Simulation summary

## interstitial H near the interface of SiO2 on Si0.5Ge0.5(001) strained to Si, 0.6 Å into the amorphous SiO2 from interface 1, bonded to 2 Si at charge +1, bonded to 1 Si at charge -1
HISS results
remark: one site in one model; shallow levels aren't counted; its rebonding leaves an atom further out short of a bond
thermodynamically stable charge state for EF at the Si0.5Ge0.5 valence band maximum: 1 e
favored charge state under n-type-limit conditions, EF = EC of Si0.5Ge0.5: -1 e